Computed values

Crystal  Symmetry  System  Functional  Remark  Result
bare Si(100), with buckled dimers (p(2×2))  -  one impact of a neutral 25 eV Ne atom, incident along the normal, aimed at a point 0.1 Å from the highest Si atom, on a line that passes 0.10 Å from Si at the top and 1.82 Å from Si 1.4 Å below the top, slab at 0 K, depths below the host's highest atom, negative above it  r2SCAN molecular dynamics  one trajectory, not a mean  slab kinetic energy at 52.3 fs 14.82 eV; slab kinetic energy at 93.6 fs 7.66 eV; slab kinetic energy at 513.4 fs 4.69 eV
indium phosphide  -  antimony on the indium site, net spin moment: 0 μB for charge +2, 1 μB for charge +1  HSE06 + one-dimensional multiphonon theory  other routes probably dominate; depends on where the coupling is taken; such values missed their lab check badly, and real capture can be far faster  direct multiphonon hole capture cross-section at 300 K, charge state +1 4.7e-22 cm²; direct multiphonon hole capture cross-section at 150 K, charge state +1 5.5e-24 cm²; direct multiphonon hole capture cross-section at 450 K, charge state +1 7.5e-21 cm²; direct multiphonon hole capture coefficient at 300 K for the defect in charge state +1 6.6e-15 cm³/s; E$_a$ of the hole-capture cross-section σ$_p$(T) around 300 K (initial charge state q = +1) 0.18 eV
CH$_4$* → CH$_3$* + H* on Al/Rh-terminated RhAl(110) with 7.9 CH$_3$ per nm² already adsorbed  -  supercell area of 1.01 nm²  optB88-vdW//rev-vdW-DF2  the same calculation in rev-vdW-DF2 missed its lab check on clean surfaces' barriers  intrinsic activation energy of the surface step, from the adsorbed reactant 2.02 eV; E$_a$,rev (from separately adsorbed products) 0.35 eV; saddle-point energy with respect to the gaseous reactant 1.86 eV; change in transition-state energy from the clean surface, with both energies relative to the gas 1.09 eV
an O vacancy holding two H in amorphous In-Zn oxide (In:Zn = 1:2)  -  mean over sites  HSE06 + transition-state theory with r2SCAN prefactors  a learned potential made the glass; not checked against measurements  log10 rate constant (s⁻¹) at 100 °C for M–H → M′–H transfer over the lowest barrier, q = 0 4.3; log10 rate constant (s⁻¹) at 250 °C for M–H → M′–H transfer over the lowest barrier, q = 0 6.9; log10 rate constant (s⁻¹) at 400 °C for M–H → M′–H transfer over the lowest barrier, q = 0 8.3
F at the coherent interface of W(001) with TiN(001)  -  most stable interstitial site that displaces no host atom, one solute atom per 0.80 nm², matched at 1:1 surface cells, rotated by 0°, TiN strained by 5.9% and 5.9%  r²SCAN  not checked against measurements; an idealized interface, with no sites tried inside the TiN; a lower, rearranged form isn't counted  segregation energy relative to a substitutional site in bulk W (negative = favorable segregation) -2.11 eV
cubic tantalum carbide  Fm$\bar{3}$m  beryllium diffusion via vacancies, substitutional on the Ta site, paired with V_Ta  r²SCAN  not checked against measurements; the lowest pair isn't fully relaxed; activation energies built on it missed their lab check  migration barrier in all three dimensions 4.13 eV; maximum saddle-point energy of the dopant-moving jumps, with the lowest dopant–vacancy pair as zero 4.13 eV
fivefold-coordinated site on ScF$_3$(100)  -  ligand transfer F* + BBr3 → Br* + BFBr2, which hands Br to a top Sc atom (originally bonded to 5 F), 1.62 nm² supercell  r2SCAN+rVV10  -  length of the newly formed Br-Sc bond in the product 2.82 Å
SiCH₃(ads) → CH₃(ads) + Si(ads) on Al/Cu-terminated θ-CuAl₂(101)  -  -  r2SCAN+rVV10//rev-vdW-DF2  the same calculation in rev-vdW-DF2 missed its lab check  intrinsic activation energy of the surface step, from the adsorbed reactant 1.01 eV